Computed values

We ran r2SCAN+rVV10 on hexagonal LaBr3(10-10)/trigonal Cs2PtC2(10-10) and found that its work of interfacial separation is 0.22 J m-2, its shortest interfacial contact distance is 3.50 Å and its interface dipole barrier is 2.24 eV.
When tetragonal InGaAs2(112) [zincblende (110)] on a cubic AlAs(110) substrate is calculated with HSE06 (remark: not checked against measurements), the valence band offset (film relative to the substrate) is 0.66 eV and the conduction band offset (film relative to the substrate) is -0.73 eV.
When amorphous Mg0.8Si0.2O0.73N0.31 on monolayer MoS2 is calculated with dielectric-dependent PBE0 (remark: a learned potential made the glass; this method failed its lab check), the calculated forbidden gap width of the dielectric is 4.531 eV.
We ran r2SCAN+rVV10 with HSE06 band edges on a hexagonal Tl(0001) contact on rhombohedral MoS2(0001) (remark: this method failed a lab check: a barrier's change between two metals on one substrate) and found that its n-type SBH is 0.33 eV and its p-type SBH is 1.08 eV.